Simulation summary

formula, space group, system, theory, remark, result, measured
Pb2 S1 Se1, Pmn2_1, -, r2SCAN, -, ΔH_f -0.67 eV/atom, -
Ba2 Rh1, P-3m1, -, PBEsol, -, elastic modulus C44 4.19 GPa; ν_VRH 0.296; longitudinal acoustic velocity (polycrystalline average) 1.979 km/s; transverse sound velocity v_t of the polycrystalline aggregate 1.065 km/s; elastic Debye temperature θ_D 104.1 K, -
CrSi (chromium monosilicide), P4/nmm, "(100) slab, 10.5 Å slab", PET-OMat-S (machine-learned potential), -, surface energy 2.59 J/m2, -
Ca2 Ga2 O5, Ima2, "Lu_Ca, 12.5% Lu-doped", r2SCAN, -, computed widest DOS gap near the Fermi level E_F 2.912 eV; computed ε(lowest unoccupied) − ε(highest occupied) 0.000 eV, -
Al1 Cr2, P-3m1, -, HSE06, -, computed band gap E_g 0.00 eV, -
K2NiF4, I4/mmm, -, LDA+U+SOC, not the ground state, max. atomic spin moment m_s 1.845 μ_B; maximum on-site orbital magnetic moment (absolute value) 0.315 μ_B, "ordered moment = 2 μB (K2NiF4 type, for Ni)"
YRuO3, Pnma, "(001) surface, 5.1 Å film", PBEsol, -, surface energy 1.66 J/m2, -
Ir2 Ni1 Sc3 Sn3, P-62m, -, HSE06, doubtful, average DOS within approximately ±0.4 eV of the Fermi level 0.175 states/eV per atom, -
Bi2 Co1 La4, I4/mmm, -, PBEsol, -, elastic modulus C33 101.3 GPa; elastic modulus C44 18.55 GPa; ν_VRH 0.301; longitudinal acoustic velocity (polycrystalline average) 3.348 km/s; transverse sound velocity v_t of the polycrystalline aggregate 1.785 km/s; elastic Debye temperature θ_D 189.2 K, -
Al3 Co2 Ti3, P-62m, "neutral V_Ti, 24-atom cell, μ_i = μ_i(pure element)", MACE-MPA-0 (machine-learned potential), -, ΔE_f 2.71 eV, -
tolovkite (IrSbS), -, -, vdW-DF-cx, doubtful: it includes the strain energy of another functional's geometry, ΔH_f -0.56 eV/atom, -
Mo1 Nb3 W2(110) surface, P4mm, 4.5 Å slab, r2SCAN, -, E_vac − E_F 4.45 eV, -
Ba1 Mo1 O6 W1, P312, -, HSEsol, -, max. atomic spin moment m_s 1.608 μ_B, -
As1 Sc1 Zr2, Cmcm, "P_As, substituted fraction x = 1/6", r2SCAN, -, average DOS within approximately ±0.4 eV of the Fermi level 0.816 states/eV per atom, -
N7 Sc4 Y3, R-3m, "Zr_Y (site 1 of 2), substituted fraction x = 1/9", AM05, doubtful: it includes the strain energy of another functional's geometry, energy of substitution -1.04 eV, -
TaW5Mo, Fmm2, -, MACE-MPA-0 (machine-learned potential), -, lowest zone-centre optic mode frequency (negative when imaginary) 52.47 cm^-1, -
Hf1 Ni6 Si4, P-6m2, "neutral V_Ni (12-fold site), simulation box of 33 atoms", rMS-RPBEl, "doubtful: the average over energy may be far from the value at the Fermi level itself, and can even change the other way", average DOS within approximately ±0.4 eV of the Fermi level 0.466 states/eV per atom, -
Au4 Mn1 Y1, -, "film with its surfaces parallel to the (110) planes, ca. 8 Å thick", HSE06, -, average DOS within approximately ±0.2 eV of the Fermi level 0.414 states/eV per atom; DOS spin polarization near E_F -27.96 %; max. atomic spin moment m_s 4.558 μ_B, -
layered lithium niobite, -, "Co_Nb, 5.56% Co-doped", HISS, doubtful, computed widest DOS gap near the Fermi level E_F 0.785 eV, -
Ba1 Na1 Nb2 O6, Cmmm, "neutral O_i, 30-atom cell, μ_i = μ_i(pure element)", MS-PBEl, doubtful: it includes the strain energy of another functional's geometry, ΔE_f -0.86 eV, -
Ga1 In3 S1 Se3, -, "neutral S_In (next to 1 Ga and 3 Se) in a sheet, simulation box of 32 atoms", PBEsol, -, net spin magnetic moment per cell 1 μ_B; max. atomic spin moment m_s 0.349 μ_B, -
Al4 Ba7 Ge9, Fmm2, "neutral V_Ge (site 3 of 5), 40-atom cell, μ_i = μ_i(pure element)", r2SCAN, -, ΔE_f 1.80 eV, -
Co1 Ge1 Zr1, P4/nmm, -, r2SCAN, -, lattice constant a 3.814 Å; cell parameter along the c axis 6.428 Å; mass density 7.913 g/cm^3; mean distance to the closest neighbouring atom 2.525 Å; minimum distance between any two atoms 2.406 Å, -
perovskite rubidium calcium hydride, -, -, PBEsol, -, hole eff. mass (directional harmonic avg.) 1.324 m_0; Hill-averaged shear modulus G_H 20.02 GPa; Young's modulus (Voigt–Reuss–Hill average) 47.72 GPa; elastic modulus C11 56.39 GPa; elastic modulus C12 10.56 GPa; elastic modulus C44 18.29 GPa, -
Zr2Si (dizirconium silicide), I4/mmm, -, HSE06, doubtful: it includes the strain energy of another functional's geometry, ΔH_f -0.75 eV/atom, Zr2Si (I4/mcm): formation enthalpy = -208.36 kJ/mol (298 K)
Al3 Y2, Cmcm, -, HSE06, doubtful: it includes the strain energy of another functional's geometry, ΔH_f -0.54 eV/atom, -
Al1 Au1 Nb1(100) surface, I4mm, 8.9 Å slab, PBEsol, -, E_vac − E_F 3.99 eV, -
F6 Hf1 Mn1, Fm-3m, "neutral V_F, 32-atom cell, μ_i = μ_i(pure element)", HSE06, doubtful: it includes the strain energy of another functional's geometry, ΔE_f 6.52 eV, -
Cu2 Ge1 La2 Sn1, P-6m2, "neutral V_La, 24-atom cell, μ_i = μ_i(pure element)", r2SCAN, -, ΔE_f 4.37 eV, -
CsBr (cesium bromide), -, "film with its surfaces parallel to the (10-10) planes, ca. 13 Å thick", N12, -, EA 1.06 eV, -
La2Si2O7 (lanthanum disilicate), C2/m, "(110) slab, 5.7 Å slab", HISS, -, computed smallest direct gap 5.707 eV, -
ferroelectric LiTaO3, R3c, "Ga substituting for Ta, 12.5% Ga", r2SCAN, -, net spin magnetic moment per cell 2 μ_B; max. atomic spin moment m_s 0.561 μ_B, -